Calculated properties

## ZnO (space group P63mc) doped with 1.2×10²¹ cm⁻³ V (2.78% of the Zn sublattice), neutral dopants arranged periodically, cell fixed to the undoped r2SCAN cell
DFT (r2SCAN) results
remark: not checked against measurements
mean normal strain (εxx + εyy + εzz)/3 on freeing the cell: 0.172 %
Δc/c upon cell relaxation: 0.166 %
in-plane lattice strain (⊥ c) on relaxing the cell: 0.176 %
solute lattice expansion coefficient (linear strain per solute number density): 1.47 Å^3
calculated shift in band-gap energy when only the dopants' lattice strain is included: -0.008 eV

## SiGe (F-43m) with Be on 3.12% of the Ge sites (7.3×10²⁰ cm⁻³), ordered alloy, periodic array of neutral dopants, at the undoped r2SCAN lattice
DFT (r2SCAN) results
remark: not checked against measurements
mean normal strain (εxx + εyy + εzz)/3 on freeing the cell: -0.238 %
solute lattice expansion coefficient (linear strain per solute number density): -3.25 Å^3
calculated shift in band-gap energy when only the dopants' lattice strain is included: -0.011 eV

## InAlP2(P-4m2):Ge_P 6.25%, 1.4×10²¹ cm⁻³, ordered alloy phase, periodic dopants in the neutral charge state, lattice vectors of the r2SCAN-relaxed undoped host
DFT (r2SCAN) results
remark: not checked against measurements
mean normal strain (εxx + εyy + εzz)/3 on freeing the cell: 0.306 %
Δc/c upon cell relaxation: 0.787 %
in-plane lattice strain (⊥ c) on relaxing the cell: 0.066 %
solute lattice expansion coefficient (linear strain per solute number density): 2.25 Å^3
calculated shift in band-gap energy when only the dopants' lattice strain is included: -0.009 eV

## 2H-CdSe (P6₃mc) with Cl substituting for 2.78% of the Se, 4.9×10²⁰ cm⁻³, periodic dopants (q = 0), undoped r2SCAN+rVV10 cell
DFT (r2SCAN) results
remark: not checked against measurements
mean normal strain (εxx + εyy + εzz)/3 on freeing the cell: 0.181 %
Δc/c upon cell relaxation: 0.245 %
in-plane lattice strain (⊥ c) on relaxing the cell: 0.149 %
solute lattice expansion coefficient (linear strain per solute number density): 3.71 Å^3
calculated shift in band-gap energy when only the dopants' lattice strain is included: -0.015 eV